Computed values

[r²SCAN+rVV10] P₂WO₈ (C2/m): lattice parameter along the a axis = 15.39 Å, lattice parameter b = 5.148 Å, unit-cell edge length c = 6.902 Å